Simulation summary

formula & symmetry & theory & remark & highest optical phonon frequency at Γ [cm-1] \\
\hline
monoclinic Au$_5$Zn$_2$Al$_2$ & C2/m, #12 & PBEsol & without LO-TO splitting & 270 \\